First-principles data

The reaction O-Zr(NMe2)3* + H2O → O-Zr(NMe2)2(OH)* + HNMe2 (co-reactant's ligand exchange; following O-H* + Zr(NMe2)4 → O-Zr(NMe2)3* + HNMe2; the grafted Zr is bonded to one O and one OH of the surface) on α-cristobalite SiO2(101) with 4.9 single silanols per nm² (1.63 nm² cell) was studied in r²SCAN+rVV10 (remark: other bonds change too; the starting surface has a lower form), where its lower bound on ν_imag at the transition state equals 692 cm^-1.

Within r²SCAN + defect scattering theory, substitutional Cr in hexagonal Ru (space group P63/mmc, no. 194) (remark: it's magnetic in only some functionals) is found to have a Tr(Δρ_0)/(3c) (c → 0) of 1.90 μΩ cm per at.%, a residual resistivity increase per at.% of defects along [100], dilute limit of 1.97 μΩ cm per at.% and a residual resistivity increase per at.% of defects along [001], dilute limit of 1.77 μΩ cm per at.%.

Within DFT-r2SCAN, an O atom (bonded to 1 In and 3 Zn; 3.10 Å from the defect) at an O vacancy holding two H (charge 0; as two H on metals; the missing O was bonded to 2 In and 2 Zn; nearest metals Zn at 2.1 Å, In at 2.2 Å, Zn at 2.6 Å, In at 3.2 Å and Ga at 3.4 Å) in a-InGaZnO4 at a low density of 5.24 g/cm³ (remark: such values missed their lab check; a learned potential made the glass; includes a lasting rearrangement of the glass) is found to have a ¹⁷O quadrupolar coupling constant C_Q of 2.03 MHz and a quadrupolar asymmetry of 0.83.

A La-for-Hf substitution in baddeleyite-type HfO2 (ground-state structure at each charge state q) was studied in DD-r²SCAN (remark: not checked against measurements), where its Ω_rel for q = -1 with E_F at the valence-band maximum equals 14.5 Å3, its relaxation volume of the defect with charge -1, electron chemical potential at the CBM equals 13.3 Å3, its rate of change of the formation energy with equibiaxial tensile strain in (001), charge -1, Fermi level at the top of the valence band equals -300 meV/% and its dE_f/dε (uniaxial stress ∥ [100], tensile ε > 0, q = -1, E_F = E_VBM) equals -123 meV/%.

Within r²SCAN on r²SCAN+rVV10 geometries, a C atom (bonded to 2 C and O) of intact adsorbed acetylacetone (enol) on bare Si(100), with buckled dimers (p(2×2)) (coverage 0.85 per nm²) (remark: at best metastable, as a reacted form is lower) is found to have a Q_Bader of C (ground state) of 0.27 e.